First-principles data

* Cd3HgS3Se (Amm2): r2SCAN cell length a 4.214 Å, lattice parameter b 8.421 Å, c-axis lattice parameter 11.89 Å